First-principles data

r2SCAN molecular dynamics run on reconstructed bare monoclinic HfO2(001) with 2.8 nm⁻² of O sites then each taken by 2 F, recoil ejection of HfF3 from the surface, kick along the outward normal to the group HfF3 as a whole with ligands that it shared with its neighbours, which has 4 Hf-O and 3 F-Hf bonds to the surface and whose Hf lies 1.60 Å below the highest atom, 1.06 nm² cell at 0 K, one trajectory after a recoil of 30.52 eV finished: maximum restoring force on HfF3 = 8.95 eV/Å, upward displacement of the HfF3 at maximum restoring force = 0.68 Å, HfF3 exit angle relative to the normal as it clears the surface = 16 degrees, lateral center-of-mass kinetic energy of HfF3 upon detachment from the surface = 0.21 eV, internal (rotational + vibrational) kinetic energy of the ejected HfF3 as it comes clear = 0.46 eV, slab kinetic energy as HfF3 clears the surface = 6.26 eV